{"formula": "Zn₂GeF₆", "sg": "P3̄1m", "case": "conduction electrons", "xc": "r²SCAN + SOC", "thermopower S with 1e+18 carriers/cm³ at 600 K [uV/K]": -530, "thermopower S with 1e+19 carriers/cm³ at 600 K [uV/K]": -333, "thermopower S with 1e+20 carriers/cm³ at 600 K [uV/K]": -152, "thermopower S with 1e+21 carriers/cm³ at 600 K [uV/K]": -49}
{"formula": "GeAsS", "sg": "Pnna", "case": "positive charge carriers (holes)", "xc": "HSE06 + SOC", "thermopower S with 1e+18 carriers/cm³ at 600 K [uV/K]": 717, "thermopower S with 1e+19 carriers/cm³ at 600 K [uV/K]": 520, "thermopower S with 1e+20 carriers/cm³ at 600 K [uV/K]": 326, "thermopower S with 1e+21 carriers/cm³ at 600 K [uV/K]": 148}
{"formula": "ordered Cd₀.₇₅Zn₀.₂₅O", "sg": "Pmn2₁", "case": "positive charge carriers (holes)", "xc": "HSE06 + SOC", "thermopower S with 1e+18 carriers/cm³ at 600 K [uV/K]": 722, "thermopower S with 1e+19 carriers/cm³ at 600 K [uV/K]": 524, "thermopower S with 1e+20 carriers/cm³ at 600 K [uV/K]": 329, "thermopower S with 1e+21 carriers/cm³ at 600 K [uV/K]": 155}
{"formula": "In₂Sn₂O₇", "sg": "Fd3̄m", "case": "positive charge carriers (holes)", "xc": "HSE06 + SOC", "thermopower S with 1e+18 carriers/cm³ at 600 K [uV/K]": 746, "thermopower S with 1e+19 carriers/cm³ at 600 K [uV/K]": 548, "thermopower S with 1e+20 carriers/cm³ at 600 K [uV/K]": 351, "thermopower S with 1e+21 carriers/cm³ at 600 K [uV/K]": 164}
{"formula": "YPt2B", "sg": "P6222", "case": "electrons", "xc": "r²SCAN + SOC", "remark": "The undoped crystal's own electrons and holes change the coefficient by 10 μV/K or more up to 10²⁰ per cm³ at 300 K, up to 10²¹ at 600 K and up to 10²¹ at 900 K, and the second set's often at heavier doping and lower temperature too. Those values hang on the overlap, and on giving electrons and holes the same relaxation time. r2SCAN can close a real gap. HSE06 gives these bands no gap", "thermopower S with 1e+18 carriers/cm³ at 600 K [uV/K]": -18, "thermopower S with 1e+19 carriers/cm³ at 600 K [uV/K]": -18, "thermopower S with 1e+20 carriers/cm³ at 600 K [uV/K]": -22, "thermopower S with 1e+21 carriers/cm³ at 600 K [uV/K]": -47}
{"formula": "Ca₃Al₃SbSi₂O₁₄", "sg": "P321", "case": "positive charge carriers (holes)", "xc": "HSE06 + SOC", "remark": "The holes are so heavy that they may hop rather than move in bands, which the calculation assumes", "thermopower S with 1e+18 carriers/cm³ at 600 K [uV/K]": 835, "thermopower S with 1e+19 carriers/cm³ at 600 K [uV/K]": 637, "thermopower S with 1e+20 carriers/cm³ at 600 K [uV/K]": 439, "thermopower S with 1e+21 carriers/cm³ at 600 K [uV/K]": 242}
{"formula": "holmium oxychloride", "sg": "P4/nmm", "case": "conduction electrons", "xc": "r²SCAN + SOC", "thermopower S with 1e+18 carriers/cm³ at 600 K [uV/K]": -617, "thermopower S with 1e+19 carriers/cm³ at 600 K [uV/K]": -420, "thermopower S with 1e+20 carriers/cm³ at 600 K [uV/K]": -233, "thermopower S with 1e+21 carriers/cm³ at 600 K [uV/K]": -124}
{"formula": "LiGaSi₂O₆", "sg": "C2/c", "case": "positive charge carriers (holes)", "xc": "HSE06 + SOC", "thermopower S with 1e+18 carriers/cm³ at 600 K [uV/K]": 792, "thermopower S with 1e+19 carriers/cm³ at 600 K [uV/K]": 594, "thermopower S with 1e+20 carriers/cm³ at 600 K [uV/K]": 396, "thermopower S with 1e+21 carriers/cm³ at 600 K [uV/K]": 200}
{"formula": "ZrMo2O8", "sg": "P-3m1", "case": "holes", "xc": "HSE06 + SOC", "thermopower S with 1e+18 carriers/cm³ at 600 K [uV/K]": 843, "thermopower S with 1e+19 carriers/cm³ at 600 K [uV/K]": 645, "thermopower S with 1e+20 carriers/cm³ at 600 K [uV/K]": 446, "thermopower S with 1e+21 carriers/cm³ at 600 K [uV/K]": 250}
{"formula": "Ba₂Sr₂As₂O", "sg": "I4/mmm", "case": "positive charge carriers (holes)", "xc": "HSE06 + SOC", "thermopower S with 1e+18 carriers/cm³ at 600 K [uV/K]": 487, "thermopower S with 1e+19 carriers/cm³ at 600 K [uV/K]": 294, "thermopower S with 1e+20 carriers/cm³ at 600 K [uV/K]": 134, "thermopower S with 1e+21 carriers/cm³ at 600 K [uV/K]": 72}
{"formula": "ZnBeSe2", "sg": "I-42d", "case": "holes", "xc": "HSE06 + SOC", "thermopower S with 1e+18 carriers/cm³ at 600 K [uV/K]": 597, "thermopower S with 1e+19 carriers/cm³ at 600 K [uV/K]": 400, "thermopower S with 1e+20 carriers/cm³ at 600 K [uV/K]": 213, "thermopower S with 1e+21 carriers/cm³ at 600 K [uV/K]": 84}
{"formula": "Mg₃Nb₂O₈", "sg": "Cmce", "case": "positive charge carriers (holes)", "xc": "r²SCAN + SOC", "remark": "The holes are so heavy that they may hop rather than move in bands, which the calculation assumes", "thermopower S with 1e+18 carriers/cm³ at 600 K [uV/K]": 792, "thermopower S with 1e+19 carriers/cm³ at 600 K [uV/K]": 594, "thermopower S with 1e+20 carriers/cm³ at 600 K [uV/K]": 395, "thermopower S with 1e+21 carriers/cm³ at 600 K [uV/K]": 197}